DFT results

When HfPdCuIn (space group F4̄3m) is calculated with PBEsol, the magnetic moment per atom is 0.0 μB per atom.
When AgCdTe₄ (space group P2₁/c) is calculated with r²SCAN, with independent particles, the Im(ñ) of the film at 193 nm is 2.19 and the optical constant n of the film at a wavelength of 193 nm is 1.65.
We ran r2SCAN on the (211) face of BaH(OH) (space group P4/nmm) and found that its γ_surf is 0.4 J/m2.
When ErAu₂In (space group Fm3̄m) (wavelength: 350, thickness: 10) is calculated with PBEsol, from the optical spectrum, the free-carrier plasma frequency ω_p is 6.52 eV.
When ZrTi2Fe9 (space group R-3m) is calculated with r2SCAN, the formation enthalpy is -0.1 eV per atom.
We ran r2SCAN on RbSc₃Se₄ (space group P6₃/mmc) and found that its theoretical band gap is 0.0 eV.
When sphalerite-type cadmium(II) telluride is calculated with HSE06, the theoretical E_g (direct) is 1.57 eV and the theoretical energy gap including spin-orbit interaction is 1.27 eV. When it is measured, the band gap is 1.5 eV (zinc blende) and the band gap is 1.5 eV (bulk).
When AgMgF₃ (space group Pnma) is calculated with r²SCAN+rVV10, the cell volume per atom is 12 Å³ per atom.
We ran r2SCAN on BaGe₂O₅ (barium digermanate) (space group Cmce) and found that its crystallographic density D_x is 6.13 g/cc, its formation energy with respect to competing phases is 29 meV atom⁻¹ and its E_coh is 5.24 eV per atom.
We ran AMSET without the carriers' screening of phonons (r²SCAN's bands fitted to HSE06's, with spin-orbit coupling) on K₂ZnSnTe₄ (space group I4̄2m) and found that its relative contribution of polar optical phonons to hole scattering in the pure crystal at 900 K is 96 %, its p-type power factor anisotropy at 900 K (AMSET, best-axis peak over worst-axis value at the same doping) is 1.6, its doping-optimised p-type AMSET power factor along the most favourable axis at 900 K is 14.9 μW/(cm K²), its AMSET electrical conductivity at 900 K for a hole concentration of 10¹⁹ cm⁻³ is 8 S/cm and its μ_h (p = 10¹⁹ cm⁻³, 900 K, AMSET) is 5 cm² V⁻¹ s⁻¹.
When the (103) MgGa₂GeN₄ surface (space group I4̄2m) is calculated with r²SCAN+rVV10, the γ_surf is 2.5 J/m2.
When In₂GeTe₆ (space group C2/c) is calculated with r²SCAN+rVV10, the cell volume per atom is 38 Å³ per atom.
We ran r2SCAN on Heusler Ni₂ZrIn and found that its crystallographic density D_x is 8.72 g/cc, its formation energy with respect to competing phases is 1 meV atom⁻¹, its E_coh is 4.79 eV per atom and its DOS at E_F is 0.80 per eV per atom.
When wurtz-stannite Cu₂MgSiS₄ is calculated with Boltzmann equation in r²SCAN+rVV10, the fractional contribution of intermode tunnelling to κ_ph at T = 300 K from the phonon Boltzmann equation in r2SCAN is 3.47 %, the highest-to-lowest directional ratio of lattice thermal conductivity κ_l at 300 K obtained by solving the BTE with r2SCAN force constants is 1.31, the r2SCAN BTE phonon thermal conductivity κ_ph in the direction of poorest heat conduction at 300 K is 4.19 W/m·K, the ⟨Γ/ω⟩ (phonon BTE, r2SCAN, 300 K) is 2.52 % and the average lattice thermal conductivity at 300 K from the Boltzmann transport equation with r2SCAN is 4.95 W/m·K.
When Zr₂TaTe₆ (space group C2/m) is calculated with rev-vdW-DF2, the cell volume per atom is 29 Å³ per atom.
We ran Boltzmann equation in PET-MAD, on a structure that the potential relaxed and DFT didn't on Cu₂GeS₃ (copper germanium sulphide) (space group Cc) (temperature: 300) and found that its direction-averaged lattice thermal conductivity at 300 K from the phonon BTE with a machine-learning interatomic potential is 5.29 W/m·K, its BTE-calculated κ_latt in the direction of easiest heat flow at 300 K (ML interatomic potential) is 5.98 W/m·K, its lattice contribution to the thermal conductivity at 300 K, minimized over direction (Boltzmann equation, ML interatomic potential) is 4.40 W/m·K, its ratio of maximum to minimum directional lattice thermal conductivity at 300 K from the Boltzmann transport equation with a machine learning interatomic potential is 1.36, its mean lattice contribution to the thermal conductivity at 300 K with all elements monoisotopic (Boltzmann equation, machine-learnt potential) is 5.33 W/m·K and its average phonon broadening relative to mode frequency at 300 K from the BTE with a machine-learning force field is 3.64 %. Measurements on it find a thermal conductivity of 1.2 W/(m K) (polycrystal, 298 K).